Simulation summary

RPBE gives Al substituting for Rh at the Σ3 (111)[1-10] symmetric tilt grain boundary in CsCl-type RhAl (one antisite atom per 0.61 nm²) (remark: not checked against measurements; the antisite atom relaxes over 1 Å off that site) an E_seg at the most stable segregation site, relative to a substitutional site in bulk RhAl (negative if bound) of -1.70 eV.

DFT-r2SCAN predicts that P-for-Al substitution at the coincidence-site-lattice interface of RhAl(110) with O-terminated α-quartz SiO₂(0001) (on the most open Al position, 1 solute per 1.25 nm², 10:6 surface-cell ratio, 0° in-plane rotation, SiO₂ under 0.9% and -1.1% strain) (remark: not checked against measurements; an idealized interface, with no sites tried inside the SiO2; the partner has distorted) has a segregation energy relative to a substitutional site in bulk RhAl (negative = favorable segregation) of -1.58 eV.